Calculated properties

| Crystal | Case | Functional | Remark | Result |
|---|---|---|---|---|
| Si0.5Ge0.5(100)-(2×1), with one H on each dimer atom, then modified (added HCl: 0.8 per nm²) | recoil ejection of GeH2 from the surface, kick along the outward normal to the group GeH2 as a whole, which has 1 Ge-Si and 1 Ge-Ge bonds to the surface and whose Ge lies 1.76 Å below the highest atom, 1.22 nm² cell at 0 K | r2SCAN+rVV10 on r2SCAN geometries | not checked against measurements | frozen-atom removal energy (to take neutral GeH2 far away with every atom frozen) 4.55 eV |
| p(2×2) asymmetric-dimer reconstruction of clean Si(100) | C atom (bonded to 3 H and N; one of 2 alike) of intact adsorbed SiH3(NMe2), coverage 0.85 per nm² | r2SCAN on r2SCAN+rVV10 geometries | at best metastable, as a reacted form is lower | Bader charge of C (ground state) 0.28 e; Bader charge of C (with the core hole, counting its charge) -0.81 e; adsorbate's gain of Bader electrons with the core hole (which overstates the charge transfer) 0.26 |